First-principles data

According to r²SCAN+rVV10 shifted to the HSE06 gap, NaTlPu2Cl8 (space group P2/m, no. 10) has a refractive index at long wavelengths of 1.73, an electronic permittivity of 3.00, a refractive index at 589 nm of 1.76, a birefringence at long wavelengths of 0.072, a birefringence at 589 nm of 0.078 and a Abbe number of 41.